First-principles data

We ran DFT-r2SCAN on La<sub>8</sub>CoRh<sub>5</sub> (space group I-4) and found that its first-neighbor distance r(La–Co) is 2.76 Å and its first-neighbor distance r(La–Rh) is 2.82 Å. We ran r2SCAN+rVV10 on Rb<sub>2</sub>Cd<sub>2</sub>Po<sub>2</sub>S (space group C2/m) and found that its ΔH<sub>f</sub> is -0.86 eV atom⁻¹. We ran DFT-r2SCAN on HoPdGa (space group Pnma) and found that its elastic constant C<sub>44</sub> is 46.4 GPa, its elastic constant C<sub>55</sub> is 12.4 GPa and its elastic constant C<sub>66</sub> is 21.3 GPa. When GaNb2Te4 (space group C2/m) is calculated with r2SCAN+rVV10, the mean energy of the filled tellurium 5s states measured from the Fermi level is -11.38 eV, the occupation n_5p per Te atom is 4.2 and the mean energy of the filled tellurium 5p states measured from the Fermi level is -3.02 eV. When Y6InS4 (space group Cmcm) is calculated with DFT-r2SCAN, the interband ε<sub>2</sub> at 0.5 eV is 65, the interband ε<sub>2</sub> at 0.75 eV is 39, the interband ε<sub>2</sub> at 1 eV is 28, the interband ε<sub>2</sub> at 1.25 eV is 23, the interband ε<sub>2</sub> at 1.5 eV is 16 and the interband ε<sub>2</sub> at 2 eV is 10. When CsCeCr<sub>2</sub>O<sub>8</sub> (space group C2/m) is calculated with r2SCAN+U shifted to the HSE06 gap, the calculated absorption edge offset above E<sub>g</sub> is 0.15 eV, the direct-transition absorption onset at α = 10 × 10⁴ cm⁻¹ is 4.95 eV, the linear absorption coefficient (direct transitions, 589 nm) is 1.1 per μm and the theoretical maximum power conversion efficiency of a 0.5 μm thick solar cell from direct absorption is 5.7 %. When CaNi<sub>9</sub>Si<sub>3</sub> (space group C2/m) is calculated with DFT-r2SCAN, the L* is 82, the CIELAB a* (+ red, − green) is 0.00, the CIE b* is 5 and the CIE 1976 a,b chroma is 5. When Ca<sub>2</sub>Ag<sub>4</sub>InAl<sub>3</sub> (space group P-4m2) is calculated with DFT-r2SCAN, the occupation n_3p per Al atom is 2.7 and the mean energy of the filled aluminum 3p states measured from the Fermi level is -2.47 eV. We ran DFT-r2SCAN on VMnGa2 (space group P4/mmm) and found that its L* is 73, its CIELAB a* (+ red, − green) is -1, its CIE b* is 3 and its CIE 1976 a,b chroma is 3. When CoMnGaO<sub>4</sub> (space group P4<sub>1</sub>22) is calculated with r2SCAN+U, the net magnetization is 0.00 Bohr magnetons per atom. We ran r2SCAN+rVV10 on SrPtBi2 (space group Cmmm) and found that its occupation n_5d per Pt atom is 9.2, its mean energy of the filled platinum 5d states measured from the Fermi level is -3.54 eV, its occupation n_6s per Bi atom is 1.8, its mean energy of the filled bismuth 6s states measured from the Fermi level is -11.44 eV, its occupation n_6p per Bi atom is 3.6 and its mean energy of the filled bismuth 6p states measured from the Fermi level is -3.18 eV. We ran r2SCAN+rVV10 on Li<sub>2</sub>NpSnBr<sub>8</sub> (space group P-1) and found that its electron effective mass m<sub>e</sub>* at 11° to [1−10] is 14 mₑ, its electron effective mass m<sub>e</sub>* at 10° to [11−1] is 23 mₑ and its electron effective mass m<sub>e</sub>* at 12° to [111] is 44 mₑ.